## Sn4In8Cd4AsP15 (No. 8), temperature: 300
r²SCAN+rVV10 results
κL,c(300 K) from DFT (r2SCAN) + phonon BTE: 20.55 W m-1 K-1

## ZrY2Sr6N6 (No. 162)
r2SCAN results
shear modulus of elasticity: 19 GPa
Young's modulus: 51 GPa